Computed values

[r2SCAN+rVV10] antipolar o-HfO2 (001) film (Pbca, freestanding, 6 cation layers thick), indexed in a 10.0 × 5.2 × 5.0 Å basis, double-sided H2O adsorption, 2 per side per 52 Å² cell (remark: not checked against measurements; sensitive to the arrangement of H): average bond length d_avg of O coordinated to 3 metal atoms at the surface with higher E_vac = 2.08 Å, ⟨q_Bader⟩ of O bound to 3 cations at the higher-E_vac surface = -1.28 e, average bond length d_avg of O coordinated to 4 metal atoms at the surface with higher E_vac = 2.20 Å, ⟨q_Bader⟩ of O bound to 4 cations at the higher-E_vac surface = -1.35 e, average bond length of 1-fold cation-coordinated OH at the termination with the higher vacuum level = 1.96 Å, average partial charge (Bader) on OH attached to 1 cation on the face where the vacuum level is higher = -0.65 e